Simulation summary

Task: estimate the HSE06 result for a Sb dopant on a Cd site in hawleyite (CdS) (atoms exchanged with reservoirs of the pure elements) (remark: not checked against measurements).
Answer: formation energy ΔE_f with the Fermi level at the center of the bandgap 1.89 eV, q minimizing the formation energy E_f(q) at E_F = E_g/2 above the VBM 1 e, E_form at the VBM (q = +3) -0.03 eV, E_form at the VBM (q = +2) 0.34 eV and E_form at the VBM (q = +1) 0.84 eV

Q: What does RPBE on rescaled PBEsol geometries give for the step (edge ∥ [011]) on the (100) surface (Al termination) of intermetallic RuAl (space group #221) (not reconstructed, height of one monolayer) (remark: the same calculation in r2SCAN+rVV10 missed its lab check)?
A: The isolated-step energy per unit length (extrapolated from terrace widths of 4.2 to 12.6 Å) is 268.9 meV/Å.

Q: What does r2SCAN+rVV10 give for La+Ta co-substituted Hf0.5Zr0.5O2 with the tetragonal P42/nmc structure (cation-site fractions: 6.25% La, 6.25% Ta) (Hf14Zr14La2Ta2O64 SQS supercell, one configuration, matched to the polar phase's (001) plane at -2% biaxial strain, own lowest-energy orientation)?
A: The average effective coordination number of La is 7.8, the mean bond length at La sites is 2.407 Å, the average effective coordination number of Hf is 6.5, the mean bond length at Hf sites is 2.127 Å, the average effective coordination number of Zr is 6.7 and the mean bond length at Zr sites is 2.147 Å.

Task: estimate the LC-ωPBE-D3(BJ)/SMD//B3LYP-D4 result for the aqueous reaction H2O2 + H16GeSi9 (SMILES [SiH2]1[SiH]2[SiH2][SiH]3[SiH2][SiH]1[SiH2][SiH]([SiH2]2)[GeH2]3) → H2O + H16GeOSi9 (SMILES [O]1[GeH2][SiH]2[SiH2][SiH]3[SiH2][SiH]1[SiH2][SiH]([SiH2]3)[SiH2]2) (in pure water, 1 M undissociated molecules, continuum solvation only) (remark: checked against only a few measurements).
Answer: reaction Gibbs energy Δ_rG at 25 °C -384.3 kJ mol⁻¹

Task: estimate the rev-vdW-DF2 result for C-covered TiN(100) surface with N/Ti termination (atomic C adlayer) (in-plane cell area 1.07 nm²) (remark: not checked against measurements).
Answer: E_f per adsorbate at 0.9 nm⁻² (average, referenced to CH4(g) and H2(g)) 3.19 eV and E_f per adsorbate at 3.7 nm⁻² (average, referenced to CH4(g) and H2(g)) 3.26 eV

Q: What does ωB97M(2)//PBE0-D3(BJ) give for the gas-phase reaction ScCp3 + HF → ScCp2F + CpH (remark: not checked against measurements)?
A: The ΔrH(298 K) is -93.6 kJ mol⁻¹.

Task: estimate the vdW-DF2 result for aniline adsorbed on Co(0001), with a full layer of H in fcc hollows (coverage 1.19 per nm², intact) (remark: not checked against measurements).
Answer: binding energy to the surface (negative if bound) -0.56 eV

Task: estimate the DD-PBE0 on HSE06 geometries result for a Sb dopant on a N site in β-Si3N4 (charge +1, spin 1/2, on the N site with 3 Si at a mean 1.74 Å, about Cs symmetry, nucleus: N with 3 Si at 1.72 to 1.76 Å, 2.87 Å from the atom with the most spin, mean of 2 alike) (remark: this charge is never the stable one).
Answer: ¹⁴N Fermi contact hyperfine constant 12.2 MHz, nitrogen-14 anisotropic hyperfine parameter (A∥ − a)/2 2.68 MHz, ¹⁴N quadrupole coupling constant e²qQ/h -2.47 MHz and local spin population from Voronoi analysis 0.052 electrons